According to DFT-r2SCAN, GeS2 in I-42d, No. 122 has an optical dielectric constant of 5.32, a lowest optical phonon frequency at Γ of 102 cm-1, a max. Gamma-point phonon frequency (incl. LO/TO splitting) of 420 cm-1 and a mean infrared-active phonon frequency of 179 cm-1.
According to r2SCAN0, Sr4CaO5 in C2/m, No. 12 has an optical dielectric constant of 3.23, a lowest optical phonon frequency at Γ of 110 cm-1 and a max. Gamma-point phonon frequency (incl. LO/TO splitting) of 518 cm-1.
At the DFT-r2SCAN level, Cs3Tl(SO4)2 in P-3m1, No. 164 shows an optical dielectric constant of 2.69 and a max. Gamma-point phonon frequency (incl. LO/TO splitting) of 1208 cm-1.
According to r2SCANh, Cu2HgSiS4 in Pmn21 has an optical dielectric constant of 7.08, a lowest optical phonon frequency at Γ of 35 cm-1 and a max. Gamma-point phonon frequency (incl. LO/TO splitting) of 545 cm-1.
According to DFT-HSE06, RbLuO2 in R-3m, No. 166 has an optical dielectric constant of 3.36, a lowest optical phonon frequency at Γ of 68 cm-1 and a max. Gamma-point phonon frequency (incl. LO/TO splitting) of 504 cm-1.
According to DFT-r2SCAN, ferroelectric LiNbO3 has an optical dielectric constant of 4.90, a lowest optical phonon frequency at Γ of 156 cm-1, a max. Gamma-point phonon frequency (incl. LO/TO splitting) of 889 cm-1, a lowest polar phonon frequency of 156 cm-1 and a birefringence in the static limit of 1.36. Measurements on it find an electronic permittivity of 4.5 (single crystal, at 1060 nm, square of refractive index at 1.06 um).
At the r2SCANh level, Cs2Mg3Te4 in Ibam, No. 72 shows an optical dielectric constant of 4.29, a lowest optical phonon frequency at Γ of 36 cm-1 and a max. Gamma-point phonon frequency (incl. LO/TO splitting) of 308 cm-1.
At the DFT-HSE06 level, La3YO6 in R-3 shows an optical dielectric constant of 3.70, a lowest optical phonon frequency at Γ of 77 cm-1 and a max. Gamma-point phonon frequency (incl. LO/TO splitting) of 573 cm-1.